Calculated properties

Compound, Space group, System, Method, Remark, Result
V2O, P-3m1, -, hybrid DFT (HSE06), without LO-TO splitting, highest optical phonon frequency at Γ 504 cm⁻¹
LaKF₄, "P4/mmm, no. 123", on the lattice of RbLaF4, hybrid DFT (HSE06), -, "calculated direct gap Eg,dir 8.904 eV"
AgRu₄Nb₃, "I4/mmm, no. 139", -, hybrid DFT (HSE06), -, calculated band-gap energy 0.0 eV
MnCrNb₂, "Fm-3m, no. 225", -, DFT (r2SCAN), -, a 6.135 angstrom; density ρ 8.423 g cm⁻³; ⟨dNN⟩ 2.656 angstrom
Hf₂KN₃, "P-3m1, no. 164", -, PET-OMat-S (machine-learned potential), without LO-TO splitting, highest optical phonon frequency at Γ 613 cm⁻¹
Ti2CuB2, Cmmm, -, hybrid DFT (HSE06), -, frequency of the lowest Γ-point optical mode (negative values denote imaginary frequencies) 190.2 cm⁻¹
ScInZn2Rh2O8, C2/m, -, MACE-MPA-0 (machine-learned potential), -, S-wave velocity of the polycrystalline material 2.812 km s⁻¹; Debye temperature derived from elastic moduli 410.6 K
RhInNa₂Cl₆, "R3, no. 146", on the lattice of Na2LiRhCl6, hybrid DFT (HSE06), -, frequency of the lowest Γ-point optical mode (negative values denote imaginary frequencies) 71.05 cm⁻¹
Al₂Ga₃Sc, "P-3m1, no. 164", on the lattice of YGa3Al2, DFT-PBEsol, doubtful, Drude plasma energy ħω_p averaged over directions 4.268 eV; intraband plasma energy for polarisation parallel to the basal plane 4.723 eV; direction-averaged ρλ 24.08 10⁻¹⁶ Ω m²; out-of-plane (c-axis) ρλ product 34.13 10⁻¹⁶ Ω m²
Zn₂Ag₂ZrSr, "P-3m1, no. 164", -, hybrid DFT (HSE06), without LO-TO splitting, highest optical phonon frequency at Γ 180 cm⁻¹
Ga₂In₂PAs₃, "P3m1, no. 156", at 6 GPa, r2SCAN+D3(BJ)-ATM, -, atomic volume 23 A^3/atom
Li₂RbSb, "R3m, no. 160", -, DFT (LDA), doubtful: it includes the strain energy of another functional's geometry, formation energy from the elements -0.6 eV/atom
Y2Sc2AlN5, R-3m, -, DFT (LDA), doubtful: it includes the strain energy of another functional's geometry, formation energy from the elements -2.0 eV/atom
Zn₄PbTe₅, "Imm2, no. 44", -, HISS, -, "calculated direct gap Eg,dir 2.288 eV"
GaInCu₂Te₄, "I-42m, no. 121", +1% biaxial strain in the (001) plane, N12, -, E(ε) − E(0) 0.942 meV/atom; average in-plane stress (σxx + σyy)/2 (tensile > 0) 0.610 GPa
Sn₂CdSrP₄, "I-4, no. 82", -, DFT (r2SCAN), -, calculated band-gap energy 0.6 eV
SnRh₆Mo, "P4/mmm, no. 123", -, DFT (r2SCAN), -, phonon resistivity ρph perpendicular to c at T = 300 K 16.08 uOhm cm; 300 K lattice-scattering resistivity along c 19.68 uOhm cm; electron-phonon coupling strength λ 0.363; electron mean free path λ (300 K) 6.352 nm
C15 TiCo2, Fd-3m, "+3% biaxial strain in the (110) plane, other dimensions held", hybrid DFT (HSE06), -, mean density of states in a window of roughly ±0.2 eV centred on EF 0.900 states/eV per atom; E(ε) − E(0) 27.41 meV/atom; average in-plane stress (σxx + σyy)/2 (tensile > 0) 12.55 GPa
BiIn₂P, "P-4m2, no. 115", -, DFT (r2SCAN), -, atomic volume 32 A^3/atom
ScK₂BO₄, "I-4, no. 82", -, DFT-PBEsol, -, atomic volume 14 A^3/atom
RbK3Zn2Se4, Cm, -, DFT (r2SCAN), -, hole eff. mass (directional harmonic avg.) 1.736 mₑ; largest normal-mode wavenumber at the simulation cell's Brillouin-zone center 221.3 cm⁻¹; mixing energy relative to K₂ZnSe₂ and Rb₂ZnSe₂ in the Ibam structure 3.117 meV/atom
Zn₂PtBaSi, "I4mm, no. 107", -, PET-OMat-S (machine-learned potential), -, elastic stiffness coefficient c44 30.04 GPa; Voigt-Reuss-Hill Poisson ratio ν_VRH 0.343; longitudinal sound velocity vl (polycrystalline) 3.598 km s⁻¹; S-wave velocity of the polycrystalline material 1.759 km s⁻¹; Debye temperature derived from elastic moduli 212.5 K
Ga₂Te₅, "I4/m, no. 87", -, PET-OMAD-S+D3(BJ) (machine-learned potential), -, atomic volume 28 A^3/atom
HgPb₃Se₂Te₂, "R3m, no. 160", -, PET-MAD-S 1.6 (machine-learned potential), doubtful: the cell is unstable against strain in DFT, elastic stiffness coefficient c11 40.61 GPa; elastic stiffness coefficient c12 55.23 GPa; elastic stiffness coefficient c13 33.76 GPa; elastic stiffness coefficient c33 61.97 GPa; elastic stiffness coefficient c44 -11.65 GPa